Relaxed structures from a DFT study of CdTe (F-43m); in shear on (001) along [100]

They can include metastable forms, forms that only their symmetry keeps from distorting, and reference structures, such as a clean host or a free molecule. Many lattices were held, and may come from another functional.

The crystal (CdTe), relaxed in r2SCAN with its shear strain held at 1.4% and its other strains free:
{"group": "Imm2", "cell": {"a": 4.602, "b": 4.666, "c": 6.553}, "sites": [["Cd", "2a", 0, 0, 0.0014], ["Te", "2b", 0, 0.5, 0.2486]]}

The crystal (CdTe), relaxed in r2SCAN with its shear strain held at 3.5% and its other strains free:
{"group": "C2", "cell": {"a": 6.55, "b": 6.552, "c": 4.554, "beta": 133.95}, "sites": [["Cd", "2a", 0, 0.0035, 0], ["Te", "2b", 0, 0.7465, 0.5]]}

The crystal (CdTe), relaxed in r2SCAN with its shear strain held at 7% and its other strains free:
{"group": "C2", "cell": {"a": 6.523, "b": 6.537, "c": 4.478, "beta": 132.62}, "sites": [["Cd", "2a", 0, 0.0069, 0], ["Te", "2b", 0, 0.7431, 0.5]]}

The crystal (CdTe), relaxed in r2SCAN with its shear strain held at 10.5% and its other strains free:
{"group": "C2", "cell": {"a": 6.489, "b": 6.52, "c": 4.405, "beta": 131.18}, "sites": [["Cd", "2a", 0, 0.0103, 0], ["Te", "2b", 0, 0.7397, 0.5]]}

The crystal (CdTe), relaxed in r2SCAN with its shear strain held at 14% and its other strains free:
{"group": "C2", "cell": {"a": 6.438, "b": 6.503, "c": 4.334, "beta": 129.56}, "sites": [["Cd", "2a", 0, 0.0136, 0], ["Te", "2b", 0, 0.7364, 0.5]]}

The crystal (CdTe), relaxed in r2SCAN with its shear strain held at 17.5% and its other strains free:
{"group": "C2", "cell": {"a": 6.37, "b": 6.482, "c": 4.269, "beta": 127.72}, "sites": [["Cd", "2a", 0, 0.0167, 0], ["Te", "2b", 0, 0.7333, 0.5]]}

The crystal (CdTe), relaxed in r2SCAN with its shear strain held at 21% and its other strains free:
{"group": "C2", "cell": {"a": 6.269, "b": 6.474, "c": 4.205, "beta": 125.58}, "sites": [["Cd", "2a", 0, 0.0197, 0], ["Te", "2b", 0, 0.7303, 0.5]]}

The crystal (CdTe), relaxed in r2SCAN with its shear strain held at 24.5% and its other strains free:
{"group": "C2", "cell": {"a": 6.05, "b": 6.545, "c": 4.131, "beta": 122.54}, "sites": [["Cd", "2a", 0, 0.0216, 0], ["Te", "2b", 0, 0.7284, 0.5]]}

The crystal (CdTe), relaxed in r2SCAN with its shear strain held at 28% and its other strains free:
{"group": "C2", "cell": {"a": 5.133, "b": 7.021, "c": 4.014, "beta": 114.26}, "sites": [["Cd", "2a", 0, 0.0211, 0], ["Te", "2b", 0, 0.7289, 0.5]]}

The crystal (CdTe), relaxed in r2SCAN with its shear strain held at 25.76% and its other strains free:
{"group": "C2", "cell": {"a": 5.923, "b": 6.603, "c": 4.102, "beta": 121.08}, "sites": [["Cd", "2a", 0, 0.022, 0], ["Te", "2b", 0, 0.728, 0.5]]}

The crystal (CdTe), relaxed in r2SCAN with its shear strain held at 26.88% and its other strains free:
{"group": "C2", "cell": {"a": 5.689, "b": 6.727, "c": 4.066, "beta": 118.89}, "sites": [["Cd", "2a", 0, 0.0219, 0], ["Te", "2b", 0, 0.7281, 0.5]]}

The crystal (CdTe), relaxed in r2SCAN with its shear strain held at 27.44% and its other strains free:
{"group": "C2", "cell": {"a": 5.381, "b": 6.898, "c": 4.034, "beta": 116.36}, "sites": [["Cd", "2a", 0, 0.0212, 0], ["Te", "2b", 0, 0.7288, 0.5]]}

The crystal (CdTe), relaxed in r2SCAN with its shear strain held at 26.52% and its other strains free:
{"group": "C2", "cell": {"a": 5.732, "b": 6.705, "c": 4.073, "beta": 119.36}, "sites": [["Cd", "2a", 0, 0.0218, 0], ["Te", "2b", 0, 0.7282, 0.5]]}

The crystal (CdTe), relaxed in PBEsol with its shear strain held at 1.4% and its other strains free:
{"group": "Imm2", "cell": {"a": 4.556, "b": 4.62, "c": 6.489}, "sites": [["Cd", "2a", 0, 0, 0.0014], ["Te", "2b", 0, 0.5, 0.2486]]}

The crystal (CdTe), relaxed in PBEsol with its shear strain held at 3.5% and its other strains free:
{"group": "C2", "cell": {"a": 6.485, "b": 6.487, "c": 4.508, "beta": 133.95}, "sites": [["Cd", "2a", 0, 0.0035, 0], ["Te", "2b", 0, 0.7465, 0.5]]}

The crystal (CdTe), relaxed in PBEsol with its shear strain held at 7% and its other strains free:
{"group": "C2", "cell": {"a": 6.46, "b": 6.478, "c": 4.431, "beta": 132.66}, "sites": [["Cd", "2a", 0, 0.007, 0], ["Te", "2b", 0, 0.743, 0.5]]}

The crystal (CdTe), relaxed in PBEsol with its shear strain held at 10.5% and its other strains free:
{"group": "C2", "cell": {"a": 6.423, "b": 6.466, "c": 4.356, "beta": 131.23}, "sites": [["Cd", "2a", 0, 0.0105, 0], ["Te", "2b", 0, 0.7395, 0.5]]}

The crystal (CdTe), relaxed in PBEsol with its shear strain held at 14% and its other strains free:
{"group": "C2", "cell": {"a": 6.364, "b": 6.451, "c": 4.285, "beta": 129.55}, "sites": [["Cd", "2a", 0, 0.0139, 0], ["Te", "2b", 0, 0.7361, 0.5]]}

The crystal (CdTe), relaxed in PBEsol with its shear strain held at 17.5% and its other strains free:
{"group": "C2", "cell": {"a": 6.289, "b": 6.444, "c": 4.214, "beta": 127.7}, "sites": [["Cd", "2a", 0, 0.0171, 0], ["Te", "2b", 0, 0.7329, 0.5]]}

The crystal (CdTe), relaxed in PBEsol with its shear strain held at 21% and its other strains free:
{"group": "C2", "cell": {"a": 6.165, "b": 6.46, "c": 4.142, "beta": 125.43}, "sites": [["Cd", "2a", 0, 0.02, 0], ["Te", "2b", 0, 0.73, 0.5]]}

The crystal (CdTe), relaxed in PBEsol with its shear strain held at 24.5% and its other strains free:
{"group": "C2", "cell": {"a": 5.929, "b": 6.534, "c": 4.068, "beta": 122.23}, "sites": [["Cd", "2a", 0, 0.0222, 0], ["Te", "2b", 0, 0.7278, 0.5]]}

The crystal (CdTe), relaxed in PBEsol with its shear strain held at 28% and its other strains free:
{"group": "C2", "cell": {"a": 4.883, "b": 7.057, "c": 3.948, "beta": 112.85}, "sites": [["Cd", "2a", 0, 0.0219, 0], ["Te", "2b", 0, 0.7281, 0.5]]}

The crystal (CdTe), relaxed in PBEsol with its shear strain held at 25.38% and its other strains free:
{"group": "C2", "cell": {"a": 5.834, "b": 6.578, "c": 4.046, "beta": 121.15}, "sites": [["Cd", "2a", 0, 0.0225, 0], ["Te", "2b", 0, 0.7275, 0.5]]}

The crystal (CdTe), relaxed in PBEsol with its shear strain held at 27.12% and its other strains free:
{"group": "C2", "cell": {"a": 5.145, "b": 6.936, "c": 3.97, "beta": 115.24}, "sites": [["Cd", "2a", 0, 0.0217, 0], ["Te", "2b", 0, 0.7283, 0.5]]}

The crystal (CdTe), relaxed in PBEsol with its shear strain held at 26.69% and its other strains free:
{"group": "C2", "cell": {"a": 5.471, "b": 6.769, "c": 3.996, "beta": 117.9}, "sites": [["Cd", "2a", 0, 0.0222, 0], ["Te", "2b", 0, 0.7278, 0.5]]}

The crystal (CdTe), relaxed in PBEsol with its shear strain held at 26.25% and its other strains free:
{"group": "C2", "cell": {"a": 5.609, "b": 6.696, "c": 4.013, "beta": 119.12}, "sites": [["Cd", "2a", 0, 0.0224, 0], ["Te", "2b", 0, 0.7276, 0.5]]}

The crystal (CdTe), relaxed in RPBE with its shear strain held at 1.4% and its other strains free:
{"group": "Imm2", "cell": {"a": 4.716, "b": 4.783, "c": 6.717}, "sites": [["Cd", "2b", 0, 0.5, 0.0012], ["Te", "2a", 0, 0, 0.2488]]}

The crystal (CdTe), relaxed in RPBE with its shear strain held at 3.5% and its other strains free:
{"group": "C2", "cell": {"a": 6.714, "b": 6.715, "c": 4.668, "beta": 133.95}, "sites": [["Cd", "2a", 0, 0.0029, 0], ["Te", "2b", 0, 0.7471, 0.5]]}

The crystal (CdTe), relaxed in RPBE with its shear strain held at 7% and its other strains free:
{"group": "C2", "cell": {"a": 6.691, "b": 6.705, "c": 4.59, "beta": 132.66}, "sites": [["Cd", "2a", 0, 0.006, 0], ["Te", "2b", 0, 0.744, 0.5]]}

The crystal (CdTe), relaxed in RPBE with its shear strain held at 10.5% and its other strains free:
{"group": "C2", "cell": {"a": 6.66, "b": 6.692, "c": 4.516, "beta": 131.25}, "sites": [["Cd", "2a", 0, 0.0087, 0], ["Te", "2b", 0, 0.7413, 0.5]]}

The crystal (CdTe), relaxed in RPBE with its shear strain held at 14% and its other strains free:
{"group": "C2", "cell": {"a": 6.614, "b": 6.675, "c": 4.447, "beta": 129.64}, "sites": [["Cd", "2a", 0, 0.0115, 0], ["Te", "2b", 0, 0.7385, 0.5]]}

The crystal (CdTe), relaxed in RPBE with its shear strain held at 17.5% and its other strains free:
{"group": "C2", "cell": {"a": 6.556, "b": 6.663, "c": 4.38, "beta": 127.89}, "sites": [["Cd", "2a", 0, 0.0141, 0], ["Te", "2b", 0, 0.7359, 0.5]]}

The crystal (CdTe), relaxed in RPBE with its shear strain held at 21% and its other strains free:
{"group": "C2", "cell": {"a": 6.471, "b": 6.652, "c": 4.32, "beta": 125.85}, "sites": [["Cd", "2a", 0, 0.0165, 0], ["Te", "2b", 0, 0.7335, 0.5]]}

The crystal (CdTe), relaxed in RPBE with its shear strain held at 24.5% and its other strains free:
{"group": "C2", "cell": {"a": 6.341, "b": 6.675, "c": 4.258, "beta": 123.46}, "sites": [["Cd", "2a", 0, 0.0185, 0], ["Te", "2b", 0, 0.7315, 0.5]]}

The crystal (CdTe), relaxed in RPBE with its shear strain held at 28% and its other strains free:
{"group": "C2", "cell": {"a": 6.12, "b": 6.758, "c": 4.192, "beta": 120.38}, "sites": [["Cd", "2a", 0, 0.0199, 0], ["Te", "2b", 0, 0.7301, 0.5]]}

The crystal (CdTe), relaxed in RPBE with its shear strain held at 31.5% and its other strains free:
{"group": "C2", "cell": {"a": 5.4, "b": 7.122, "c": 4.086, "beta": 113.7}, "sites": [["Cd", "2a", 0, 0.0206, 0], ["Te", "2b", 0, 0.7294, 0.5]]}

The crystal (CdTe), relaxed in RPBE with its shear strain held at 35% and its other strains free:
{"group": "C2", "cell": {"a": 4.802, "b": 7.4, "c": 4.005, "beta": 107.82}, "sites": [["Cd", "2a", 0, 0.0241, 0], ["Te", "2b", 0, 0.7259, 0.5]]}

The crystal (CdTe), relaxed in RPBE with its shear strain held at 29.54% and its other strains free:
{"group": "C2", "cell": {"a": 5.919, "b": 6.85, "c": 4.156, "beta": 118.26}, "sites": [["Cd", "2a", 0, 0.0201, 0], ["Te", "2b", 0, 0.7299, 0.5]]}
